DFT results

## cubic Cs2PtAuH6 in Fm-3m, #225
SevenNet-l3i5 (machine-learned potential) results
formation energy from the elements: -0.25 eV atom⁻¹

## rhombohedral BaAl2SnO6 in R32, #155
PBE results
formation energy from the elements: -2.30 eV atom⁻¹

## monoclinic ZrSnO4 in Pc, #7
PBE results
formation energy from the elements: -2.51 eV atom⁻¹

## trigonal W3NbS6Se2 in P3m1, #156
PBE+D3(BJ) results
formation energy from the elements: -0.89 eV atom⁻¹

## trigonal InAuSb2 in P3m1, #156
PBEsol results
formation energy from the elements: 0.10 eV atom⁻¹

## monoclinic In3Ga3As4Sb2 in Cm, #8
vdW-DF results
formation energy from the elements: -0.23 eV atom⁻¹

## monoclinic CdSnW2O8 in P2, #3
PBE results
formation energy from the elements: -1.85 eV atom⁻¹

## orthorhombic ordered NbAs0.25P0.75 in Pmm2, #25
PBEsol results
formation energy from the elements: -1.01 eV atom⁻¹

## scheelite SrWO4
r2SCAN results
formation energy from the elements: -2.89 eV atom⁻¹
measured: formation enthalpy = -1639.7 kJ/mol (tetragonal, 298 K)

## rhombohedral LiCu3O2 in R-3m, #166
SevenNet-l3i5 (machine-learned potential) results
formation energy from the elements: -0.75 eV atom⁻¹

## trigonal YScGa2O6 in P-3m1, #164
r2SCAN results
formation energy from the elements: -2.99 eV atom⁻¹

## orthorhombic ScCrH2 in Pmmm, #47
PBEsol results
formation energy from the elements: -0.15 eV atom⁻¹